First-principles data

According to r2SCAN+U, a neutral C vacancy in CaMn(CO3)2 (R-3) (C-rich) has a formation energy before geometry optimization of 9.58 eV and a variation of the total magnetic moment of 2 μ_B.